orthorhombic Fe2Pd3 (space group Cmcm)
functional: r2SCAN
elastic constant (C44): 13.7 GPa
elastic constant (C55): 67.3 GPa
elastic constant (C66): 66.6 GPa

monoclinic KVOF4 (space group P21/c)
functional: r2SCAN
elastic constant (C46): 1.0 GPa

BaRuAs (space group P4/nmm)
functional: r2SCAN+rVV10
elastic constant (C11): 109 GPa
elastic constant (C12): 25.7 GPa
elastic constant (C13): 14.7 GPa
elastic constant (C33): 33.9 GPa
elastic constant (C44): 5.5 GPa
elastic constant (C66): 59.8 GPa

monoclinic ScTeSe4 (space group C2/m)
functional: r2SCAN+rVV10
elastic constant (C46): 0.3 GPa

tetragonal Y5Mg4Al4 (space group I4/m)
functional: r2SCAN
elastic constant (C16): 7.3 GPa

monoclinic KGaSe2 (space group C2/c)
functional: r2SCAN+rVV10
elastic constant (C11): 48.2 GPa
elastic constant (C12): 25.9 GPa
elastic constant (C13): 19.0 GPa
elastic constant (C22): 48.1 GPa
elastic constant (C23): 18.9 GPa
elastic constant (C33): 47.9 GPa

triclinic yttrium thiophosphate (space group P-1)
functional: r2SCAN+rVV10
elastic constant (C45): 1.0 GPa
elastic constant (C46): -2.8 GPa
elastic constant (C56): 1.9 GPa

monoclinic Fe2Pd5Pt5 (space group C2/m)
functional: r2SCAN
elastic constant (C46): -0.5 GPa

orthorhombic Ti3Pd2Cu (space group Cmmm)
functional: r2SCAN
elastic constant (C44): 80.0 GPa
elastic constant (C55): 82.6 GPa
elastic constant (C66): 83.4 GPa

orthorhombic ZrIr (space group Cmcm)
functional: r2SCAN
elastic constant (C44): 102 GPa
elastic constant (C55): 90.8 GPa
elastic constant (C66): 55.0 GPa

rhombohedral Ca3Mg2Ni7 (space group R-3m)
functional: r2SCAN
elastic constant (C11): 145 GPa
elastic constant (C12): 59.2 GPa
elastic constant (C13): 54.6 GPa
elastic constant (C33): 168 GPa
elastic constant (C44): 30.6 GPa
elastic constant (C14): 7.7 GPa

tetragonal ZrNbSi (space group I4/mmm)
functional: r2SCAN
elastic constant (C11): 201 GPa
elastic constant (C12): 176 GPa
elastic constant (C13): 81.9 GPa
elastic constant (C33): 326 GPa
elastic constant (C44): 88.4 GPa
elastic constant (C66): 140 GPa